Simulation summary

At the r2SCAN+D3(BJ) level, NaIrS2 (P-3m1) shows a hole mass (harmonic mean over directions) of 0.896 m_e.
At the PBEsol+D3 level, Ca$_{2}$BiSbO$_{6}$ (R-3, no. 148) shows a hole mass (harmonic mean over directions) of 2.254 m_e.